Calculations on palladium bismuth telluride (Pd3BiTe) in R3 with linear response in r2SCAN yield an electron-phonon coupling λ of 0.51. With linear response in r2SCAN, we obtain for WMo3Re4 in C2 an electron-phonon coupling λ of 1.55. Calculations on holmium ruthenium boride (HoRuB2) in Pnma with linear response in PBEsol yield an electron-phonon coupling λ of 0.97. With linear response in r2SCAN, we obtain for titanium niobium oxide (TiNb4O5) in P4/mmm (spin-orbit: if heavy) an electron-phonon coupling λ of 0.51. Calculations on La6MgIn in Fm-3m with linear response in PBEsol yield an electron-phonon coupling λ of 1.27. With linear response in r2SCAN, we obtain for scandium indium selenide (Sc2InSe4) in Cmcm an electron-phonon coupling λ of 0.38. With linear response in r2SCAN, we obtain for the Li-Nb-Pd compound Li2Nb5Pd in P4/nmm (spin-orbit: if heavy) an electron-phonon coupling λ of 0.99. Calculations on AsPdSb in P213 with linear response in r2SCAN yield an electron-phonon coupling λ of 0.25.